Computed values

PBE0-D3(BJ)/SMD//B3LYP-D4 with no outer waters gives the aqueous-phase reaction [Cu(C2H7NO)(H2O)4]²⁺ + C2H7NO → [Cu(C2H7NO)2(H2O)2]²⁺ + 2 H2O (ligand, in any protonation state: ethanolamine) (remark: the same calculation in ωB97M-V/SMD missed its lab check; the method's mean absolute error on like measurements is 8.8 log units) a log stability constant (log₁₀ K) at 25 °C of 8.8. PBE0-D3(BJ)/SMD//B3LYP-D4 with 12 explicit outer waters gives the aqueous equilibrium [Cu(H2O)6]²⁺ + N2H4 ⇌ [Cu(N2H4)(H2O)5]²⁺ + H2O (ligand, in any protonation state: hydrazine) (remark: the same calculation in ωB97M-V/SMD missed its lab check; the method's mean absolute error on like measurements is 2.2 log units) a log stability constant (log₁₀ K) at 25 °C of 5.8. PBE0-D3(BJ)/SMD//B3LYP-D4 with 12 explicit outer waters predicts that NH3 binding to [Pt(NH3)3(H2O)]²⁺ in water (giving [Pt(NH3)4]²⁺ + H2O) (remark: the same calculation in ωB97M-V/SMD missed its lab check; the method's mean absolute error on like measurements is 2.2 log units) has a log stability constant (log₁₀ K) at 25 °C of 10.6. DLPNO-CCSD(T)/CBS//B3LYP-D4 plus ωB97M-V/SMD solvation with no outer waters gives the association of [Hg(NH3)4]²⁺ and NH3 yielding [Hg(NH3)5]²⁺ in aqueous medium (remark: the same calculation in ωB97M-V/SMD missed its lab check; the method's mean absolute error on like measurements is 9.5 log units) a log stability constant (log₁₀ K) at 25 °C of -3.1. PBE0-D3(BJ)/SMD//B3LYP-D4 with 12 explicit outer waters predicts that the aqueous equilibrium [Au(H2O)2]⁺ + C2H2N3⁻ ⇌ [Au(C2H3N3)(OH)] + H2O (ligand, in any protonation state: 1,2,4-triazole) (remark: the same calculation in ωB97M-V/SMD missed its lab check; the method's mean absolute error on like measurements is 2.2 log units) has a log stability constant (log₁₀ K) at 25 °C of 13.2. r2SCAN-D4/SMD//B3LYP-D4 with 12 explicit outer waters predicts that the formation of [Ga(CH3N5)2(OH)2(H2O)2]⁺ from [Ga(CH3N5)(OH)(H2O)4]²⁺ and CH2N5⁻ with release of H2O in aqueous solution (ligand, in any protonation state: 5-aminotetrazolate) (remark: the same calculation in ωB97M-V/SMD missed its lab check; the method's mean absolute error on like measurements is 1.9 log units; a structure keeps a stray imaginary mode) has a log stability constant (log₁₀ K) at 25 °C of 2.2. DLPNO-CCSD(T)/CBS//B3LYP-D4 plus ωB97M-V/SMD solvation with no outer waters predicts that [Al(H2O)6]³⁺(aq) + C7H5O2⁻(aq) ⇌ [Al(C7H5O2)(H2O)5]²⁺(aq) + H2O (ligand, in any protonation state: benzoate) (remark: the same calculation in ωB97M-V/SMD missed its lab check; the method's mean absolute error on like measurements is 9.5 log units) has a log stability constant (log₁₀ K) at 25 °C of 12.5. DLPNO-CCSD(T)/CBS//B3LYP-D4 plus ωB97M-V/SMD solvation with no outer waters gives the stepwise complex formation reaction [YF(H2O)7]²⁺ + F⁻ ⇌ [YF2(H2O)6]⁺ + H2O in aqueous medium (remark: the same calculation in ωB97M-V/SMD missed its lab check; the method's mean absolute error on like measurements is 9.5 log units) a log stability constant (log₁₀ K) at 25 °C of 17.2. ωB97M-V/C-PCM//B3LYP-D4 with no outer waters gives [VOF2(H2O)3](aq) + F⁻(aq) ⇌ [VOF3(H2O)]⁻(aq) + 2 H2O (remark: the same calculation in ωB97M-V/SMD missed its lab check) a log stability constant (log₁₀ K) at 25 °C of 17.7. ωB97M-V/SMD//B3LYP-D4 with 12 explicit outer waters gives the aqueous equilibrium [Ag(H2O)4]⁺ + C2O4²⁻ ⇌ [Ag(C2O4)(H2O)2]⁻ + 2 H2O (ligand, in any protonation state: oxalate) (remark: this method missed its lab check; the method's mean absolute error on like measurements is 1.8 log units) a log stability constant (log₁₀ K) at 25 °C of -0.8 and a standard free energy of reaction (ΔG°_r, 25 °C) of 4.3 kJ mol⁻¹. PBE0-D3(BJ)/SMD//B3LYP-D4 with 12 explicit outer waters predicts that the complexation reaction [Al(C3H2O4)(H2O)4]⁺ + C3H2O4²⁻ → [Al(C3H2O4)2(H2O)2]⁻ + 2 H2O in water (ligand, in any protonation state: malonate) (remark: the same calculation in ωB97M-V/SMD missed its lab check; the method's mean absolute error on like measurements is 2.2 log units) has a log stability constant (log₁₀ K) at 25 °C of 7.7. PBE0-D3(BJ)/SMD//B3LYP-D4 with no outer waters gives NH3 binding to [Fe(NH3)4(H2O)2]²⁺ in water (giving [Fe(NH3)5(H2O)]²⁺ + H2O) (remark: the same calculation in ωB97M-V/SMD missed its lab check; the method's mean absolute error on like measurements is 8.8 log units; a species may have a lower form) a log stability constant (log₁₀ K) at 25 °C of 2.6.